Computed values

tetragonal AgAuGeMgTe₄ (I-4) / r2SCAN / mean atomic volume 31.6 Å^3/atom
Be2GeS4 (I-42m) / G0W0 from r2SCAN, before the exciton / calculated G₀W₀ quasiparticle gap (excitonic effects neglected) 3.66 eV
tetragonal Al₂CdP₄Si (I-42m), temperature: 300 / Boltzmann equation in r2SCAN / isotropic average of the lattice thermal conductivity at room temperature at the r2SCAN level 22.6 W/m·K / minimum over directions of the lattice thermal conductivity κl at room temperature from r2SCAN Boltzmann transport 21.71 W/m·K / highest-to-lowest directional ratio of lattice thermal conductivity κl at room temperature obtained by solving the BTE with r2SCAN force constants 1.06 / mean relative spectral width of the phonon modes at room temperature from Boltzmann transport theory at the r²SCAN level 0.52 % / fraction of the phonon thermal conductivity carried by interband tunneling at room temperature (r2SCAN BTE) 0.43 %
(111)-oriented cubic As₆Cd₇Si surface (P2₁3) / r2SCAN+rVV10 / E_surf 0.60 J/m²
GeSbS (P2221) / r2SCAN+rVV10 / enthalpy of formation -0.20 eV per atom
tetragonal Ag₂BGaSe₄ (I-4) / r2SCAN / enthalpy of formation -0.33 eV per atom
trigonal B₂Mg₄O₃ (P-3m1) / r2SCAN / minimum plasma energy over polarizations 0.08 eV / second-largest principal plasma energy ħω_p as a fraction of the largest 1 / solar-weighted absorptance of a planar surface 74 % / daylight transmittance at a film thickness of 10 nm 62 % / plasmonic figure of merit −ε′/ε″ at 633 nm 0.00 / R(633 nm) 21 %
orthorhombic BaCu₂O₄ (Fmmm) / r2SCAN+rVV10 / mean atomic volume 15.3 Å^3/atom
tetragonal Cd₂GaLiMg₄ (I4/mcm) / r2SCAN / modulus of rigidity 19.4 GPa / modulus of elasticity 51 GPa
tetragonal Cu₄S₃Tl (P4/mmm) / r2SCAN / photon-energy span of the optically clear window above the lowest-lying plasmon mode 0.38 eV / bandwidth of hyperbolic dispersion 0.27 eV / metric chroma (C*) 7 / CIE 1976 lightness (L*) 61 / a* -5 / b* value 6
NiGaAlO4 (Imma), temperature: 300 / Boltzmann equation in r2SCAN+U+rVV10 / average phonon linewidth-to-frequency ratio at room temperature from the Boltzmann transport equation with r2SCAN+U 0.69 % / coherence fraction κC/κL at room temperature (r2SCAN+U, BTE) 0.99 %
monoclinic CmVO₄ (P2₁/c) / r2SCAN / mean atomic volume 13.2 Å^3/atom
orthorhombic C₈GeSi₇ (Pmm2), carriers: both / a model fitted to full electron-phonon transport (PBEsol, on bands fitted to HSE06's) / highest direction-averaged electron power factor (PF), modelled by a fit to full matrix elements 110 μW/(cm K²)
rhombohedral Ga₆LiSi (R-3m) / r2SCAN+rVV10 / D_calc 4.77 g/cm³ / formation energy ΔEcp relative to the most competing phases 30 meV per atom / cohesive energy (E_coh) 3.17 eV per atom
La2Si2As2P3H (P21) / HSE06 / calculated minimum direct energy gap 0.84 eV
GeMgO₃ ilmenite, temperature: 300 / HSE06 / phonon thermal conductivity in the direction of highest conductivity at room temperature from HSE06 Boltzmann transport calculations 17.48 W/m·K / average isotopically pure lattice thermal conductivity at room temperature (BTE, HSE06) 16.71 W/m·K / Γ_4ph/Γ_total of heat-carrying modes (300 K, BTE, HSE06) 3.3 % / phonon mean-free-path at a normalised accumulated thermal conductivity of 0.5 at room temperature (Peierls–Boltzmann equation, HSE06) 62.6 nm / phonon thermal conductivity along a at room temperature from the BTE with HSE06 force constants 17.48 W/m·K / bb component of the lattice thermal conductivity tensor at room temperature (BTE with HSE06 force constants) 17.48 W/m·K
ZnPt3O7 (Pnma) / r2SCAN / modulus of rigidity 35.3 GPa / modulus of elasticity 93.6 GPa
tetragonal Au₄Pd₂Sr (I4/mmm) / r2SCAN / modulus of rigidity 34 GPa / modulus of elasticity 92 GPa
hexagonal C₂ReSc (P6₃/mmc) / r2SCAN / magnetic moment 0.00 μB/atom
BaPbTi2O6 (I4mm) / r2SCANh / magnetic moment 0.00 μB/atom
orthorhombic Cu₃TaTe₄ (Fmm2) / derived from AMSET without the carriers' screening of phonons (r2SCAN's bands fitted to HSE06's, with spin-orbit coupling), and from the phonons' Boltzmann equation (r2SCAN) / ZT_max (n-type, T = 600 K, κph scaled from 300 K) 1.01
trigonal AgLaMn₂O₉Sr₃ (P321), temperature: 300 / Boltzmann equation in PET-OMat, on a structure that the potential relaxed and DFT didn't / average lattice thermal conductivity at room temperature from the Boltzmann transport equation with a machine-learned potential 1.21 W/m·K / MLIP-BTE lattice thermal conductivity κL in the best-conducting direction at room temperature 1.77 W/m·K / lattice thermal conductivity along the least conductive direction at room temperature (BTE, machine-learned potential) 0.94 W/m·K / ratio of maximum to minimum directional lattice thermal conductivity at room temperature from the Boltzmann transport equation with a machine learning interatomic potential 1.89 / isotropic average of κl at room temperature in the absence of isotopic disorder (MLFF-based Boltzmann transport calculation) 1.22 W/m·K / MLIP-predicted mean relative line width of the phonon modes at room temperature from the Peierls-Boltzmann equation 3.94 %
monoclinic Bi₂S₃ (P2₁/m) / HSE06 / assured HSE06 electron DOS effective mass 0.88 m_0 / HSE06 minimum same-k energy spacing from the lowest conduction band to the next near the conduction band minimum (up to 5 eV) 0.30 eV
tetragonal AcO₃Ti (I4/mcm) / r2SCAN / maximum on-site magnetic moment 0.52 μB / magnetization 0.00 T / spin polarization ratio at the Fermi energy (absolute value) 0.00 % / energetic preference for ferromagnetism over the lowest-lying alternative ordering -6 meV per magnetic atom